compound & symmetry & system & experiment & theory & remark & result \\
\hline
AcLi2NaSb2 & P-3m1, no. 164 & - & - & PET-OMat-S (machine-learned potential) & - & Hill-averaged shear modulus GH 28.78 GPa; polycrystalline Young's modulus (Hill) 68.32 GPa; c11 79.26 GPa; c12 15.91 GPa; c13 17.58 GPa; c33 67.54 GPa \\
germanium disulfide & P2_1/c, no. 14 & - & GeS2 (amorphous): refractive index = 2.1635 (at 532 nm) & HSE06+BSE & - & electron–hole binding energy of the lowest direct excitonic state 0.947 eV; n at 589 nm including e–h interaction 2.398 \\
calcite-type nickel carbonate & - & +2% strain applied along the [1-100] axis & - & DFT (PBEsol) & not the ground state; doubtful & CBM effective mass 2.46 m_e \\
MnTiVO4 & Cm & +0.8% biaxial strain in the (010) plane & - & DFT (PBEsol) & - & longest O bond length in the first coordination shell 2.130 Å; strain along the (010) plane normal -0.605 % \\
Li2SiTe3 & Imm2, no. 44 & - & - & vdW-DF-C09 & - & Debye temperature ΘD from the average sound velocity 169.7 K \\
Cr2S3Se & P3m1, no. 156 & - & - & r2SCAN+D3(BJ)+SOC & - & theoretical band gap 0.23 eV \\
Au2InAlSSe3 & P1 & - & - & r2SCAN meta-GGA & - & E_form -0.57 eV atom⁻¹ \\
MgLi2TiS4 & I-42m & - & - & r2SCAN meta-GGA & - & lowest q = 0 optical phonon frequency ν_opt (minus sign if imaginary) 117.5 cm⁻¹ \\
Ag7Al2AuSb & Cm, no. 8 & - & - & MACE-MPA-0 (machine-learned potential) & - & V/N 18.2 Å^3/atom \\
HfGeO4 & P-4m2 & - & - & r2SCAN meta-GGA & doubtful & harmonic mean of the directional hole effective masses 1.628 m_e \\
CN & P6_3mc, no. 186 & - & - & TPSS & doubtful: it includes the strain energy of another functional's geometry & total-energy difference E − E_Pnnm 1631 meV per atom \\
orthorhombic perovskite GaO3Y & - & - & - & r2SCAN meta-GGA & - & a 5.544 Å; unit-cell edge length b 7.558 Å; lattice constant c 5.263 Å; crystallographic density Dx 6.225 g/cm^3; mean nearest-neighbor separation 2.035 Å \\